Formula  Symmetry  Case  Theory  Remark  Result
BaIr  R3̄m  4 GPa  r²SCAN+D3(BJ)  -  calculated bandgap energy 0.0 eV
Ag₂GeTe₂S  Cmc2₁  1 GPa  PBEsol  -  mean atomic volume 26 Å³ per atom
Sr₂ScO₃Cl  P4/nmm  uniaxial strain ε = -3% along [110]  SevenNet-l3i5+D3(BJ) (machine-learned potential)  -  mean atomic volume 17 Å³ per atom
MnZnGe  P4/nmm  -  LDA  not the ground state  calculated bandgap energy 0.0 eV
Cd₂Zn₃S₅  R3m  -  r2SCAN  -  E_form -0.9 eV per atom
AlB₆N₄P₃  R3m  +3% equibiaxial strain in (0001), other strain components zero  HSE06  -  calculated E_g^dir 1.665 eV; elastic strain energy 26.70 meV per atom; direction-averaged in-plane stress σ_ip (positive for tension) 14.84 GPa
ZrNi4Sn  F-43m  -  PBEsol+DMFT  -  long-time d-shell moment in the paramagnet (maximum over sites) 0.111 μ_B; largest instantaneous d-electron local moment 1.021 μ_B; mass enhancement m*/m 1.440
Ta₃Pd₂  I4/mmm  -  BEEF-vdW  -  mean atomic volume 17 Å³ per atom